DFT results

We ran r²SCAN on an In atom (bonded to 6 O; 3.95 Å from the defect) at an O vacancy (charge +2; the missing O was bonded to 2 In and 2 Ga; nearest metals Ga at 2.0 Å, Ga at 2.1 Å, In at 2.6 Å, In at 2.7 Å and In at 3.6 Å) in In-Ga-O in the amorphous phase (In:Ga at. ratio 3:1) (remark: not checked against measurements; a learned potential made the glass; without the cell's charged background, about 0.2 eV higher per unit of positive charge; with the core hole its sign may differ) and found that its In 1s binding energy shift in the initial-state approximation, relative to the In mean in the pristine film is 0.33 eV and its initial-state indium 1s core-electron binding energy minus that of the same atom without the defect is 0.00 eV.

We ran r²SCAN on an In atom (bonded to 5 O; 3.27 Å from the defect) at an O vacancy with one H 2.7 Å away (charge -1; as H on metal; the missing O was bonded to 1 In and 3 Zn; the metals nearest to the vacant site are In at 1.4 Å, Zn at 2.2 Å, Zn at 2.4 Å, Zn at 3.0 Å and In at 3.2 Å) in glassy InGaZnO<sub>4</sub> (remark: not checked against measurements; a learned potential made the glass; metals trap two of the electrons, and in HSE06 such forms are almost never as stable as charge +1; includes a lasting rearrangement of the glass; without the cell's charged background, about 0.2 eV higher per unit of positive charge; with the core hole its sign may differ) and found that its In 1s binding energy shift in the initial-state approximation, relative to the In mean in the pristine film is 0.30 eV and its initial-state indium 1s core-electron binding energy minus that of the same atom without the defect is -0.03 eV.

When an In atom (bonded to 6 O; 3.70 Å from the defect) at an O vacancy with one H 2.6 Å away (charge -1; as H on metal; the missing O was bonded to 2 In and 1 Ga; the metals nearest to the vacant site are Ga at 1.6 Å, In at 1.9 Å, In at 2.0 Å, Ga at 3.6 Å and In at 3.7 Å) in In-Ga-O in the amorphous phase (In:Ga at. ratio 1:1) is calculated with r²SCAN (remark: not checked against measurements; a learned potential made the glass; metals trap two of the electrons, and in HSE06 such forms are almost never as stable as charge +1; without the cell's charged background, about 0.2 eV higher per unit of positive charge; with the core hole its sign may differ), the In 1s binding energy shift in the initial-state approximation, relative to the In mean in the pristine film is -0.21 eV and the initial-state indium 1s core-electron binding energy minus that of the same atom without the defect is -0.12 eV.

When an In atom (bonded to 5 O and 1 H; to 6 O without the defect; 1.88 Å from the defect) at an O vacancy with two H 3.6 and 3.9 Å away (charge +2; as one H on metal and a hydroxyl; the missing O was bonded to 1 In and 3 Zn; the metals nearest to the vacant site are Zn at 1.7 Å, Zn at 2.2 Å, Zn at 2.2 Å, In at 2.5 Å and Zn at 3.0 Å) in a-In–Ga–Zn–O with cation ratio In:Ga:Zn = 2:1:3 is calculated with r²SCAN (remark: not checked against measurements; a learned potential made the glass; without the cell's charged background, about 0.2 eV higher per unit of positive charge; with the core hole its sign may differ), the In 1s binding energy shift in the initial-state approximation, relative to the In mean in the pristine film is 0.28 eV and the initial-state indium 1s core-electron binding energy minus that of the same atom without the defect is 0.02 eV.

We ran r²SCAN on an In atom (bonded to 5 O; 3.21 Å from the defect) at interstitial H (charge -1; as a hydroxyl; nearest metals Ga at 2.3 Å, Ga at 2.3 Å, Ga at 2.7 Å, In at 2.8 Å and In at 2.9 Å) in a-In–Ga–Zn–O with cation ratio In:Ga:Zn = 2:3:1 (remark: not checked against measurements; a learned potential made the glass; metals trap two of the electrons, and in HSE06 such forms are almost never as stable as charge +1; without the cell's charged background, about 0.2 eV higher per unit of positive charge; with the core hole its sign may differ) and found that its In 1s binding energy shift in the initial-state approximation, relative to the In mean in the pristine film is 0.31 eV and its initial-state indium 1s core-electron binding energy minus that of the same atom without the defect is 0.12 eV.

When an In atom (bonded to 5 O; 2.98 Å from the defect) at an O vacancy holding two H (charge +2; as one H on metal and a hydroxyl; the missing O was bonded to 2 In and 1 Zn; nearest metals Zn at 1.8 Å, In at 2.2 Å, In at 2.5 Å, In at 3.4 Å and In at 3.4 Å) in In-Zn-O in the amorphous phase (In:Zn at. ratio 5:1) is calculated with r²SCAN (remark: not checked against measurements; a learned potential made the glass; without the cell's charged background, about 0.2 eV higher per unit of positive charge; with the core hole its sign may differ), the In 1s binding energy shift in the initial-state approximation, relative to the In mean in the pristine film is 0.39 eV and the initial-state indium 1s core-electron binding energy minus that of the same atom without the defect is 0.32 eV.

When an In atom (neighbours O at 2.08, 2.10, 2.11, 2.14 and 2.63 Å; H at 1.98 Å; nearest metal In at 3.31 Å; 1.98 Å from the defect) at an O vacancy holding two H (charge +2; as one H on metal and a hydroxyl; the missing O was bonded to 3 In and 1 Zn; nearest metals In at 2.1 Å, In at 2.1 Å, In at 2.6 Å, Zn at 2.9 Å and In at 3.2 Å) in In-Zn-O in the amorphous phase (In:Zn at. ratio 2:1) is calculated with r²SCAN (remark: not checked against measurements; a learned potential made the glass; without the cell's charged background, about 0.2 eV higher per unit of positive charge; with the core hole its sign may differ), the In 1s binding energy shift in the initial-state approximation, relative to the In mean in the pristine film is -0.06 eV and the initial-state indium 1s core-electron binding energy minus that of the same atom without the defect is 0.51 eV.

When an In atom (bonded to 5 O; 2.66 Å from the defect) at an O vacancy with one H 4.4 Å away (charge +1; as H on metal; the missing O was bonded to 1 In and 2 Ga; the metals nearest to the vacant site are Ga at 2.1 Å, Ga at 2.5 Å, In at 2.7 Å, In at 3.1 Å and Ga at 3.2 Å) in In-Ga-O in the amorphous phase (In:Ga at. ratio 2:1) is calculated with r²SCAN (remark: not checked against measurements; a learned potential made the glass; without the cell's charged background, about 0.2 eV higher per unit of positive charge; with the core hole its sign may differ), the In 1s binding energy shift in the initial-state approximation, relative to the In mean in the pristine film is 0.35 eV and the initial-state indium 1s core-electron binding energy minus that of the same atom without the defect is 0.04 eV.